Simulation summary

| Formula | Space group | Case | Theory | Result |
|---|---|---|---|---|
| Zr5Fe4Rh | P4/mmm | - | DFT (PBEsol) | N(E) within ~0.2 eV of EF 0.647 states/eV per atom; spin polarisation in the vicinity of the Fermi level 36.80 %; maximum atom-resolved spin moment 0.682 μB |
| vanadium disulfide | Cmce, no. 64 | 2D sheet, 2-layer-thick film | DFT-LDA | N(E) within ~0.2 eV of EF 0.992 states/eV per atom; maximum atom-resolved spin moment 0.010 μB |